Calculated properties

Crystal & Symmetry & Theory & E_mix (ref. CdS and HgS, both P63mc) [meV per atom] \\
\hline
CdHgS2 & Cm, no. 8 & GGA-PBEsol & 3.585 \\
Cd2HgS3 & Cmc21, no. 36 & GGA-PBE & 2.879 \\